DFT results

According to DFT (PBEsol), TaVCo2 in P4/mmm (on the lattice of TaVRu2) has a total magnetic moment per atom of 0.24 μB/atom. At the r2SCAN meta-GGA level, CoCu in Pm-3m, no. 221 shows a total magnetic moment per atom of 0.88 μB/atom. According to DFT-LDA, Fe2PtNi9 in Cmmm, no. 65 has a total magnetic moment per atom of 0.93 μB/atom. According to PBE+U, CdCrV3O10 in C2/m, no. 12 has a total magnetic moment per atom of 0.20 μB/atom.